Ta2Ge3 (001) surface in I4/mmm, No. 139 by the study of adsorption in HSE06+D4 (starting from r²SCAN's structures) => energy of adsorption of hydrogen from D4-corrected HSE06 0.31 eV, energy of adsorption of chlorine from D4-corrected HSE06 -0.67 eV, difference in adsorption energies ΔE_ads(H) − ΔE_ads(Cl) from D4-corrected HSE06 0.98 eV
BaMgO2 in P3_121, No. 152 by r²SCAN+rVV10 => theoretical density 4.79 g/cm^3, formation energy ΔEcp relative to the most competing phases 69 meV atom⁻¹, cohesive energy 5.29 eV atom⁻¹
Sn2B2O7 in C2/m, No. 12 by HSE => computed energy band gap 3.95 eV
Ca7Ag24PdF48 in Cm, No. 8 by r²SCAN => formation energy -1.97 eV atom⁻¹
CoRh2 in P-62m, No. 189 by r²SCAN => formation energy 0.03 eV atom⁻¹
Li3MgTaO5 (21-1) surface in P-1, No. 2 by GGA-PBEsol => E_surf 1.01 J/m2
Y4Rh3Pt9 in Pm-3m, No. 221 by r²SCAN => incompressibility 179 GPa
Ba3Si4Se in Pnma, No. 62 by r²SCAN => formation energy -0.92 eV atom⁻¹
beta-Li2TiO3 in C2/c, No. 15 by r²SCAN => incompressibility 119 GPa
SnTa2SeS4 in P21/c by r²SCAN+rVV10 => magnetic moment 0.00 μB/atom
Ta2FeCo3Al2 in Pn-3m, No. 224 by r²SCAN => incompressibility 205 GPa
Ni9CuZn8TlTe2 in I-4m2, No. 119 by r²SCAN => volume 14.4 Å³ per atom
NiPdSi2 in P2_1/m, No. 11, interstitial H atom by r²SCAN (remark: in a cell of 16 atoms) => single-atom hydrogen binding energy in the host -0.97 eV, V(host + one H atom) − V(host) 4.4 Å3
In2Se3 in I41/amd by the study of doping limits (r²SCAN+rVV10, against HSE06's band edges) => Fermi-level limit for hole doping, measured upward from the top of the valence band 0.66 eV, n-type doping limit (E_CBM − EF) -0.65 eV
NaVN2 in R32 by r²SCAN => frequency of the lowest Γ-point optical mode -55 cm^-1, highest zone-centre vibrational wavenumber excluding the longitudinal-optical (LO) shift 967 cm^-1
Cu2NiSiS4 (012) surface in Fmm2, No. 42 by r²SCAN => E_surf 0.69 J/m2